Relaxed structures from a DFT study of Cl on Se's site next to N on Se's site in WSe2 (P63/mmc); 2H polytype, at the measured lattice

They can include metastable forms, forms that only their symmetry keeps from distorting, and reference structures, such as a clean host or a free molecule. Many lattices were held, and may come from another functional. Learned potentials proposed many of the starting structures, and made any amorphous part.

A supercell with the defect (1 Cl, 1 N, 46 Se and 24 W atoms), relaxed in r2SCAN:
72
Lattice="-9.846 5.6846 0 -9.846 -5.6846 0 3.282 0 12.96" pbc="T T T"
Se -8.196 -4.74 1.584
Se -13.121 -1.899 1.584
Se -9.836 -1.898 1.578
Se -6.556 -1.899 1.585
Se -3.275 -1.898 1.584
Se -14.761 0.946 1.589
Se -11.481 0.946 1.579
Se -8.197 0.945 1.583
Se -4.915 0.946 1.584
Se -1.634 0.945 1.584
Se -9.838 3.788 1.584
Se -6.557 3.786 1.588
W -9.836 -3.789 3.249
W -8.198 -0.95 3.249
W -11.476 -0.949 3.242
W -1.632 -0.949 3.25
W -9.839 1.891 3.249
W -6.555 -3.792 3.253
W -14.758 -0.95 3.254
W -4.913 -0.949 3.25
W -13.116 1.892 3.252
W -6.555 1.891 3.251
W -3.272 1.894 3.251
W -8.196 4.736 3.252
Se -8.2 -4.738 4.917
Se -13.112 -1.894 4.917
Se -9.844 -1.893 4.915
Se -6.557 -1.896 4.916
Se -3.273 -1.898 4.916
Se -14.758 0.945 4.919
Se -11.477 0.937 4.917
Se -8.2 0.943 4.916
Se -4.914 0.947 4.917
Se -1.631 0.947 4.916
Se -9.839 3.786 4.916
Se -6.555 3.786 4.918
Se -6.554 -3.801 8.043
Se -4.933 -0.943 8.035
Se -1.652 -0.924 8.044
Se -6.592 1.886 8.045
Se -8.213 4.737 8.034
Se -9.865 -3.711 8.063
Se -14.701 -0.975 8.063
Se -8.29 -0.974 8.063
Se -13.075 1.849 8.062
Se -9.917 1.843 8.064
Se -3.275 1.98 8.063
N -11.494 -0.945 8.826
W -8.201 -4.737 9.707
W -6.569 -1.907 9.706
W -3.288 -1.883 9.709
W -13.027 -1.828 9.747
W -9.962 -1.834 9.742
W -11.499 0.826 9.744
W -14.752 0.933 9.711
W -8.235 0.937 9.715
W -4.943 0.953 9.709
W -1.65 0.977 9.712
W -9.865 3.801 9.707
W -6.577 3.782 9.71
Se -9.842 -3.767 11.373
Se -6.551 -3.801 11.372
Se -14.763 -0.963 11.377
Se -8.226 -0.966 11.372
Se -4.933 -0.944 11.372
Se -1.651 -0.924 11.372
Se -13.114 1.896 11.375
Se -9.879 1.897 11.373
Se -6.587 1.888 11.372
Se -3.298 1.918 11.375
Se -8.214 4.739 11.373
Cl -11.496 -0.945 11.572

A supercell with the defect (1 Cl, 1 N, 46 Se and 24 W atoms), relaxed in HSE06:
72
Lattice="-9.846 5.6846 0 -9.846 -5.6846 0 3.282 0 12.96" pbc="T T T"
Se -8.194 -4.742 1.597
Se -13.12 -1.901 1.597
Se -9.835 -1.9 1.591
Se -6.554 -1.901 1.596
Se -3.273 -1.899 1.597
Se -14.759 0.945 1.602
Se -11.479 0.945 1.592
Se -8.196 0.944 1.596
Se -4.914 0.945 1.597
Se -1.632 0.943 1.595
Se -9.837 3.787 1.597
Se -6.556 3.784 1.601
W -9.835 -3.791 3.248
W -11.475 -0.951 3.242
W -8.196 -0.952 3.248
W -1.631 -0.95 3.25
W -9.838 1.89 3.249
W -6.554 -3.793 3.253
W -14.757 -0.952 3.254
W -4.913 -0.951 3.25
W -13.114 1.89 3.251
W -6.554 1.89 3.252
W -3.27 1.892 3.251
W -8.195 4.734 3.252
Se -8.198 -4.74 4.905
Se -13.111 -1.896 4.903
Se -9.841 -1.895 4.901
Se -6.556 -1.897 4.904
Se -3.272 -1.899 4.904
Se -14.757 0.944 4.906
Se -11.476 0.936 4.904
Se -8.199 0.941 4.904
Se -4.912 0.945 4.904
Se -1.629 0.946 4.904
Se -9.838 3.785 4.903
Se -6.554 3.785 4.906
Se -4.935 -0.943 8.049
Se -8.215 4.74 8.049
Se -6.554 -3.799 8.056
Se -9.864 -3.709 8.077
Se -14.704 -0.975 8.076
Se -8.288 -0.974 8.079
Se -1.654 -0.922 8.057
Se -9.918 1.847 8.077
Se -13.075 1.852 8.076
Se -6.594 1.887 8.056
Se -3.278 1.98 8.076
N -11.495 -0.944 8.832
W -8.2 -4.733 9.709
W -6.57 -1.908 9.708
W -3.286 -1.881 9.71
W -13.024 -1.825 9.748
W -9.967 -1.83 9.744
W -11.5 0.822 9.745
W -14.753 0.935 9.71
W -8.235 0.939 9.715
W -4.946 0.955 9.709
W -1.651 0.977 9.713
W -9.868 3.804 9.708
W -6.578 3.781 9.71
Se -9.844 -3.765 11.361
Se -6.551 -3.8 11.362
Se -14.765 -0.962 11.363
Se -8.227 -0.964 11.36
Se -4.935 -0.943 11.361
Se -1.652 -0.922 11.361
Se -13.115 1.897 11.361
Se -9.881 1.898 11.359
Se -6.589 1.891 11.362
Se -3.3 1.919 11.362
Se -8.216 4.741 11.36
Cl -11.498 -0.943 11.55

A supercell with the defect (1 Cl, 1 N, 46 Se and 24 W atoms), relaxed in PBEsol:
72
Lattice="-9.846 5.6846 0 -9.846 -5.6846 0 3.282 0 12.96" pbc="T T T"
Se -8.192 -4.74 1.581
Se -13.119 -1.899 1.58
Se -9.833 -1.897 1.573
Se -6.553 -1.9 1.581
Se -3.272 -1.897 1.58
Se -14.758 0.947 1.585
Se -11.478 0.947 1.575
Se -8.194 0.945 1.579
Se -4.913 0.947 1.579
Se -1.632 0.945 1.579
Se -9.834 3.79 1.579
Se -6.556 3.786 1.585
W -9.833 -3.789 3.247
W -8.194 -0.95 3.248
W -11.473 -0.949 3.241
W -4.911 -0.948 3.25
W -1.629 -0.948 3.249
W -9.836 1.892 3.248
W -3.27 1.894 3.25
W -6.551 -3.792 3.254
W -14.756 -0.95 3.253
W -13.113 1.892 3.251
W -6.552 1.891 3.251
W -8.194 4.737 3.252
Se -8.197 -4.737 4.921
Se -13.111 -1.895 4.918
Se -9.839 -1.894 4.916
Se -6.554 -1.896 4.919
Se -3.271 -1.897 4.919
Se -14.755 0.945 4.923
Se -11.474 0.939 4.917
Se -8.198 0.943 4.919
Se -4.912 0.946 4.92
Se -1.629 0.948 4.919
Se -9.837 3.787 4.92
Se -6.553 3.786 4.92
Se -6.558 -3.801 8.041
Se -4.936 -0.943 8.032
Se -1.656 -0.926 8.042
Se -6.593 1.886 8.042
Se -8.215 4.737 8.031
Se -9.864 -3.715 8.063
Se -14.709 -0.976 8.063
Se -8.287 -0.974 8.064
Se -9.917 1.847 8.064
Se -13.079 1.853 8.063
Se -3.281 1.976 8.063
N -11.497 -0.945 8.824
W -8.203 -4.739 9.709
W -6.569 -1.908 9.708
W -3.292 -1.883 9.711
W -13.028 -1.828 9.749
W -9.966 -1.834 9.742
W -11.503 0.823 9.745
W -14.756 0.934 9.711
W -8.235 0.938 9.716
W -4.946 0.951 9.711
W -1.653 0.974 9.713
W -9.866 3.802 9.708
W -6.581 3.782 9.712
Se -9.843 -3.769 11.377
Se -6.554 -3.801 11.378
Se -14.768 -0.963 11.381
Se -8.226 -0.967 11.375
Se -4.936 -0.945 11.379
Se -1.653 -0.925 11.377
Se -13.118 1.897 11.379
Se -9.881 1.898 11.376
Se -6.589 1.889 11.378
Se -3.301 1.916 11.38
Se -8.217 4.739 11.379
Cl -11.499 -0.945 11.551

A supercell with the defect (1 Cl, 1 N, 46 Se and 24 W atoms), relaxed in RPBE:
72
Lattice="-9.846 5.6846 0 -9.846 -5.6846 0 3.282 0 12.96" pbc="T T T"
Se -8.196 -4.739 1.563
Se -13.12 -1.897 1.564
Se -9.837 -1.896 1.556
Se -6.556 -1.898 1.562
Se -3.275 -1.896 1.562
Se -14.759 0.948 1.569
Se -11.481 0.947 1.558
Se -8.198 0.947 1.561
Se -4.914 0.948 1.562
Se -1.634 0.946 1.562
Se -9.838 3.789 1.563
Se -6.558 3.787 1.568
W -11.476 -0.948 3.246
W -9.836 -3.787 3.251
W -6.554 -3.791 3.255
W -14.757 -0.949 3.257
W -8.198 -0.949 3.25
W -4.913 -0.947 3.252
W -1.632 -0.947 3.252
W -13.115 1.894 3.255
W -9.839 1.892 3.252
W -6.555 1.892 3.253
W -3.271 1.896 3.254
W -8.196 4.738 3.254
Se -8.2 -4.736 4.943
Se -13.111 -1.892 4.945
Se -9.843 -1.891 4.943
Se -6.557 -1.894 4.941
Se -3.274 -1.895 4.942
Se -14.758 0.947 4.945
Se -11.477 0.938 4.944
Se -8.2 0.944 4.942
Se -4.914 0.948 4.942
Se -1.63 0.949 4.943
Se -9.84 3.788 4.942
Se -6.555 3.787 4.943
Se -6.556 -3.802 8.019
Se -9.863 -3.715 8.038
Se -14.705 -0.975 8.036
Se -8.284 -0.975 8.04
Se -4.934 -0.947 8.009
Se -1.653 -0.928 8.019
Se -9.914 1.846 8.04
Se -13.077 1.851 8.038
Se -6.591 1.885 8.019
Se -3.277 1.973 8.036
Se -8.213 4.737 8.008
N -11.494 -0.946 8.799
W -8.202 -4.741 9.706
W -6.568 -1.908 9.706
W -3.291 -1.885 9.707
W -13.031 -1.832 9.741
W -9.959 -1.837 9.737
W -11.5 0.828 9.739
W -14.754 0.933 9.709
W -8.233 0.937 9.714
W -4.942 0.95 9.706
W -1.651 0.973 9.71
W -9.864 3.8 9.705
W -6.578 3.782 9.707
Se -9.841 -3.771 11.394
Se -6.553 -3.802 11.396
Se -14.766 -0.965 11.397
Se -8.223 -0.968 11.393
Se -4.933 -0.945 11.397
Se -1.651 -0.926 11.394
Se -13.116 1.896 11.397
Se -9.877 1.898 11.394
Se -6.585 1.888 11.393
Se -3.299 1.914 11.395
Se -8.214 4.736 11.397
Cl -11.497 -0.946 11.576
